Simulation summary

Compound, Symmetry, Theory, Volume [Å³ per atom]
Al1 Ga1 In1 N4 Sc1, Cm, PET-MAD-S 1.6 (machine-learned potential), 10.3
Ga3 Ir1, P42/mnm, PBEsol, 17.5